First-principles data

## rock-salt HfC in Fm-3m, (110) surface, 4.8 Å film
LDA results
density of states N(E) averaged over approximately EF ± 0.2 eV: 0.491 states/eV per atom

## thorium (Th) in Fm-3m, no. 225, (110) face, 8.8 Å thick
WC results
density of states N(E) averaged over approximately EF ± 0.2 eV: 1.584 states/eV per atom

## NbRh intermetallic, (110) film, thickness ~8 Å, Co replacing the outermost Rh atoms
LDA results
density of states N(E) averaged over approximately EF ± 0.2 eV: 1.557 states/eV per atom
maximum spin magnetic moment on a single atom: 0.000 Bohr magnetons

## Ge3C in R3m, (11-20) surface, 7.3 Å film
PBE results
density of states N(E) averaged over approximately EF ± 0.2 eV: 0.228 states/eV per atom